Simulation summary

PBEsol gives the LaNi2GeSb(110) surface (P4/nmm, #129) (film thickness 6.4 Å) an E_surf of 1.36 J/m2. r2SCAN gives the MoNi2(001) surface (I4/mmm, #139) (film thickness 16.1 Å) an E_surf of 2.37 J/m2. HSE12 gives the PtPd(11-20) surface (P-6m2, #187) (film thickness 4.1 Å) (remark: doubtful: it includes the strain energy of another functional's geometry) an E_surf of 1.80 J/m2. EAM (force field) gives the Ta4W2Mo3(10-10) surface (P-3m1, #164) (film thickness 15.6 Å) an E_surf of 2.59 J/m2. PET-OMat-S+D3(BJ) (machine-learned potential) predicts that the (11-20) surface of Al2AsSb (P3m1) (6.3 Å film) has an E_surf of 0.74 J/m2. PBEsol gives the Pd4NiIn5(101) surface (P4/mmm, #123) (film thickness 12.6 Å) an E_surf of 1.38 J/m2. optB88-vdW predicts that the Sr2ZnO3(001) surface (C2/c, #15) (film thickness 17.7 Å) (remark: doubtful: it includes the strain energy of another functional's geometry) has an E_surf of 1.22 J/m2. MS-PBEl gives the (10-11) surface of CaMg3 (P63/mmc) (15.7 Å film) (remark: doubtful: it includes the strain energy of another functional's geometry) an E_surf of 0.63 J/m2. PBEsol gives the SrRuP(100) surface (P4/nmm, #129) (film thickness 10.0 Å) an E_surf of 1.28 J/m2. r2SCAN predicts that the ZrSi2O6(001) surface (C2/c, #15) (film thickness 7.6 Å) has an E_surf of 1.70 J/m2. PBEsol predicts that the (11-20) surface of LaPd2Ga (R-3m) (8.8 Å film) has an E_surf of 1.26 J/m2. PET-OMat-S (machine-learned potential) predicts that the (110) surface of ScRuIn (I4mm) (7.1 Å film) has an E_surf of 1.24 J/m2.